- Ba2HfSe4 (I4/mmm): PBEsol bulk modulus K 53 GPa